Simulation summary

bare anatase TiO2(101), ordered monolayer of the phosphonic acid C11H23O3P (R-PO(OH)2 → RPO3H* + H*, R = undec-10-enyl, H* on a surface anion), 5.17 molecules per nm², 2 per cell
functional: BEEF-vdW on rev-vdW-DF2 geometries
remark: not checked against measurements; protons moved, so the layer isn't quite the equation's product
ΔE_rxn per molecule (vs uncoated surface + gas, negative if favourable): -1.89 eV